{"compound": "Na3In3SeS5", "space_group": "P31m", "system": "at 2 GPa", "method": "PET-OMAD-S (machine-learned potential)", "V/N [Å^3/atom]": 20.6}
{"compound": "Ir1 Ni2 Pt1 Si2", "space_group": "P3m1", "method": "N12", "remark": "doubtful: it relaxed to a cell whose proportions differ from the given one's by over 8%", "V/N [Å^3/atom]": 12.6}
{"compound": "Ca2 Ge1 O6 Ti1", "space_group": "Fm-3m", "method": "OFR2", "V/N [Å^3/atom]": 10.9}
{"compound": "Al2 Cu1 Ga1 La1", "space_group": "I4mm", "method": "r²SCAN", "V/N [Å^3/atom]": 19.3}